Calculated properties

HSE06@PBE gives I2O5 (P21/c) (+3% biaxial strain in the (010) plane) a calculated minimum direct energy gap of 4.135 eV. vdW-DF-cx gives cubic MoNi (Pm-3m, cubic) a mean atomic volume of 13.0 Å³ per atom. PBE+D3(BJ) predicts that Mo3ReS7Se (P3m1) (+2% biaxial strain in the (0001) plane, other dimensions held) has a calculated E_g of 0.00 eV. PBE+D3(BJ) gives NbTe2 (R3m) a crystallographic density D_x of 7.624 g/cm3, a mean nearest-neighbor separation of 2.786 Å, an a of 3.623 Å, a length of lattice vector c of 20.01 Å and a mean distance between the tellurium site and the 3 closest atoms of 2.787 Å. In experiments on NbTe2 (C2/m), the density is 7.6 g/cm³.